Formula & Symmetry & Method & Remark & Formation enthalpy [eV/atom] \\
\hline
TiNiAgAl & F-43m & vdW-DF-cx & - & -0.19 \\
Co4Ni3 & I4/mmm & MACE-MPA-0 (machine-learned potential) & - & 0.00 \\
K5PtCuO2 & P4/mmm & r2SCAN & - & -0.66 \\
CaLaAl4 & F-43m & MACE-MPA-0 (machine-learned potential) & - & -0.41 \\
CdTa2O6 & C2/m & r2SCAN & - & -2.74 \\
LuCuSn2 & P4/nmm & r2SCAN+rVV10+SOC & doubtful: it includes the strain energy of another functional's geometry & -0.44 \\
ScSi & Pnma & PBEsol & - & -0.91 \\
Ta3WB4 & P-1 & SOGGA & doubtful: it includes the strain energy of another functional's geometry & -0.81 \\
Sc6AlGaO & P4/nmm & PBEsol & - & -0.99 \\
BiTaS4 & C2/m & MACE-MPA-0 (machine-learned potential) & doubtful: it includes the strain energy of another functional's geometry & -0.60 \\
Ru13Ir3 & P4/mmm & PBEsol & - & 0.52 \\
Cu2HgGeS4 & P1 & r2SCAN & - & -0.30 \\
Pb5Se7 & C2/m & LDA & doubtful: it includes the strain energy of another functional's geometry & -0.30 \\
W3MoSe6Te2 & Pmm2 & LDA & doubtful: it includes the strain energy of another functional's geometry & -0.49 \\
Zr4AlSiC2 & P-6m2 & MS2 & doubtful: it includes the strain energy of another functional's geometry & -0.76 \\
C6H22Cl4N2Sn & P-1 & HSE06+D3(BJ) & doubtful: it includes the strain energy of another functional's geometry & -0.41 \\